First-principles data

[PBEsol] theta-tantalum mononitride (P-6m2, hexagonal), V(Ta)–Ag(Ta) center, lowest-energy structure on the migration pathway (remark: not checked against measurements): algebraically smallest eigenvalue of P_ij, the elastic dipole tensor (positive if the crystal expands) = -20.9 eV, intermediate eigenvalue of the elastic dipole tensor (positive for lattice expansion) = 3.8 eV, maximum eigenvalue of the elastic dipole tensor P_ij (positive = expansive) = 4.1 eV
[HSE06 on r²SCAN geometries] Ge (germanium) (Fd-3m, cubic), Se substituting for Ge at the 90° Shockley partial, Burgers vector 1/6⟨112⟩, line along ⟨110⟩, glide plane (111), core structure: glide set, with the double-period reconstruction, one defect per 16.1 Å of line (remark: the same calculation in r2SCAN missed its lab check in Si; an electronic state is unsure): binding energy to the dislocation (positive = attractive) at a Fermi level 0.04 eV above the VBM = 0.51 eV, binding energy to the dislocation (positive = attractive) at a Fermi level 0.61 eV above the VBM = 1.45 eV
[HSE06] theta-Al2O3 (C2/m), F on O's site next to F on O's site, charge -1, spin 1/2, on the O site with 3 Al at a mean 1.83 Å and the O site with 3 Al at a mean 1.79 Å, about C1 symmetry, nucleus: Al with 2 O at 1.83 to 1.87 Å, 1 F at 1.98 Å and 1 Al at 2.46 Å, with the most spin (remark: the sign means little, as η is near 1): ²⁷Al C_Q = 19.0 MHz, EFG asymmetry parameter η = 0.92
[rev-vdW-DF2] hydroxylated α-cristobalite SiO2(101) (single silanols, 4.9 OH/nm²), band of the C-C stretch of CH3 bonded to C (mixed with the rock of CH3 bonded to C; the higher in wavenumber of 2 such; 2 modes per cell) at the reacting site after the step O-H* + Hf(OEt)4 → O-Hf(OEt)3* + EtOH, slab model with a cell area of 1.6 nm² (remark: the product may have lower forms): mean bond length ⟨r⟩ of the stretching bonds = 1.521 Å